DFT results

According to DFT (PBE), Au2CrO4 (I41/amd) has a crystal density of 6.78 g/cm3, an energy above the convex hull of competing phases of 16 meV per atom and a cohesive energy Ec of 4.19 eV per atom.
According to r²SCAN+U, LiMn2O4 (Pmc21, #26) has a crystal density of 4.41 g/cm3 and an energy above the convex hull of competing phases of 38 meV per atom. When LiMn2O4 (spinel, Fd-3m) is measured, the density is 4.2 g/cm³ (theoretical (X-ray) density).
According to DFT (r2SCAN), La4ZnAl3 (Amm2, #38) has a crystal density of 4.99 g/cm3, a cohesive energy Ec of 3.86 eV per atom and a DOS(EF) of 0.76 per eV per atom.
According to DFT (r2SCAN), Y3Pt5Al4Si2 (Immm) has a crystal density of 9.62 g/cm3, an energy above the convex hull of competing phases of 88 meV per atom, a cohesive energy Ec of 5.73 eV per atom and a DOS(EF) of 0.24 per eV per atom.
At the DFT (r2SCAN) level, Ba2YCuS4 (C2/m) shows a crystal density of 4.43 g/cm3, an energy above the convex hull of competing phases of 65 meV per atom and a cohesive energy Ec of 5.02 eV per atom.
According to DFT (r2SCAN), TlMnFeS3 (Ama2, #40) has a crystal density of 4.77 g/cm3, an energy above the convex hull of competing phases of 89 meV per atom and a cohesive energy Ec of 3.81 eV per atom.
According to DFT (r2SCAN), LaMgZn2 (Fm-3m, #225) has a crystal density of 5.54 g/cm3, an energy above the convex hull of competing phases of -19 meV per atom, a cohesive energy Ec of 2.49 eV per atom and a DOS(EF) of 0.39 per eV per atom.
At the r²SCAN+D4 level, Hg3AlI4 (P-1, #2) shows a crystal density of 6.16 g/cm3 and an energy above the convex hull of competing phases of 23 meV per atom.
At the DFT (r2SCAN) level, Ca6OsGa2 (Immm, #71) shows a crystal density of 3.65 g/cm3, a cohesive energy Ec of 3.06 eV per atom and a DOS(EF) of 0.66 per eV per atom.
At the r²SCAN+D4 level, AlNb2O6 (Cmmm, #65) shows a crystal density of 5.34 g/cm3 and an energy above the convex hull of competing phases of 33 meV per atom.
According to DFT (r2SCAN), HoPd2Cu2In (Imm2, #44) (nonmagnetic calculation) has a crystal density of 10.37 g/cm3 and a DOS(EF) of 0.316 per eV per atom.
According to r²SCAN+rVV10, InTaS2 (P-3m1, #164) has a crystal density of 7.21 g/cm3, an energy above the convex hull of competing phases of 55 meV per atom, a cohesive energy Ec of 5.25 eV per atom and a DOS(EF) of 0.46 per eV per atom.
According to DFT (PBE), GeAs2Te4 (R-3m, #166) has a crystal density of 5.98 g/cm3, an energy above the convex hull of competing phases of 13 meV per atom and a cohesive energy Ec of 2.79 eV per atom. In the lab, it shows a density of 6.26 g/cm³ (trigonal, X-ray density).
At the DFT (r2SCAN) level, ThNiRuB2 (C2/c) shows a crystal density of 9.85 g/cm3, an energy above the convex hull of competing phases of 63 meV per atom, a cohesive energy Ec of 6.39 eV per atom and a DOS(EF) of 0.62 per eV per atom.
At the r²SCAN+rVV10 level, BaFe2Se3 (Amm2) shows a crystal density of 5.44 g/cm3, an energy above the convex hull of competing phases of -31 meV per atom and a cohesive energy Ec of 4.45 eV per atom.
At the DFT (r2SCAN) level, GdSBr (P21/c, #14) shows a crystal density of 5.56 g/cm3, an energy above the convex hull of competing phases of -15 meV per atom and a cohesive energy Ec of 5.04 eV per atom. Experimentally, GdSBr (P21/c) has a density of 5.62 g/cm³ (monoclinic, X-ray density).
At the DFT (PBE) level, CrSO4·H2O (C2/c, #15) shows a crystal density of 2.70 g/cm3 and a cohesive energy Ec of 4.28 eV per atom.
At the DFT (PBE) level, K2PtP2 (Cmcm, #63) shows a crystal density of 3.98 g/cm3, an energy above the convex hull of competing phases of 208 meV per atom, a cohesive energy Ec of 3.19 eV per atom and a DOS(EF) of 0.40 per eV per atom.
According to DFT (PBE), Cd2SiO4 (Fddd, #70) has a crystal density of 5.77 g/cm3, an energy above the convex hull of competing phases of 6 meV per atom and a cohesive energy Ec of 4.47 eV per atom.
According to r²SCAN+rVV10, NaCuZrS3 (Cmcm, #63) has a crystal density of 3.96 g/cm3, an energy above the convex hull of competing phases of -18 meV per atom and a cohesive energy Ec of 4.83 eV per atom.
According to r²SCAN+U, ScCrTi2O6 (P1, #1) has a crystal density of 4.46 g/cm3 and an energy above the convex hull of competing phases of 38 meV per atom.
According to DFT (r2SCAN), Sc2S3 (R3, #146) (nonmagnetic calculation) has a crystal density of 2.86 g/cm3 and a cohesive energy Ec of 5.51 eV per atom. Experiment gives Sc2S3 (Fddd) a cohesive energy of 5.71 eV per atom (heats of formation). Experiment gives Sc2S3 (orthorhombic, Fddd) a density of 2.96 g/cm³ (powder, x-ray diffraction).
According to r²SCAN+D4, ScOBr (Pmmn, #59) has a crystal density of 3.83 g/cm3 and an energy above the convex hull of competing phases of -32 meV per atom.
At the DFT (r2SCAN) level, Er2Rh3Zn (P-3m1) shows a crystal density of 11.46 g/cm3, an energy above the convex hull of competing phases of 33 meV per atom and a DOS(EF) of 0.22 per eV per atom.
At the DFT (r2SCAN) level, Zr2Nb3Si4 (Pnma, #62) shows a crystal density of 6.34 g/cm3, an energy above the convex hull of competing phases of 11 meV per atom, a cohesive energy Ec of 6.40 eV per atom and a DOS(EF) of 0.37 per eV per atom.
According to DFT (r2SCAN), KLaHf2S6 (Cm, #8) has a crystal density of 4.01 g/cm3 and a cohesive energy Ec of 5.47 eV per atom.
According to r²SCAN+D4, SbTeI (C2/m, #12) has a crystal density of 5.74 g/cm3 and an energy above the convex hull of competing phases of -24 meV per atom. Experimentally, SbTeI (Pnma) has a density of 5.96 g/cm³ (298 K, X-ray).
At the DFT (r2SCAN) level, Li2PtH4 (I4/mmm, #139) shows a crystal density of 5.27 g/cm3 and a cohesive energy Ec of 3.07 eV per atom.
According to r²SCAN+rVV10, Ca3PtI4 (P-3m1) has a crystal density of 4.81 g/cm3, an energy above the convex hull of competing phases of 107 meV per atom and a cohesive energy Ec of 3.83 eV per atom.
At the r²SCAN+rVV10 level, SiNHCl7 (P1, #1) shows a crystal density of 1.86 g/cm3, an energy above the convex hull of competing phases of 215 meV per atom and a cohesive energy Ec of 2.82 eV per atom.
At the DFT (PBE) level, K4CdP2 (R-3m, #166) shows a crystal density of 2.13 g/cm3 and a cohesive energy Ec of 1.97 eV per atom.
At the DFT (r2SCAN) level, TiFe (Pm-3m, #221) shows a crystal density of 6.79 g/cm3, an energy above the convex hull of competing phases of -49 meV per atom, a cohesive energy Ec of 4.90 eV per atom and a DOS(EF) of 0.19 per eV per atom. Measurements on TiFe (Pm-3m) find a density of 6.5 g/cm³ (CsCl type).